crystal	system	functional	remark	activation barrier from the adsorbed reactant [eV]
Al(CH₃)₃* → Al(CH₃)₂* + CH₃* elementary step on rhodium (211) with 1.7 acac ligands per square nanometre	1.78 nm² cell, acac: acetylacetonate	optB88-vdW//rev-vdW-DF2	the same calculation in rev-vdW-DF2 missed its lab check on clean surfaces' barriers; an adsorbed state may be short-lived; it may split as it lands; only an estimate, as no saddle converged	0.34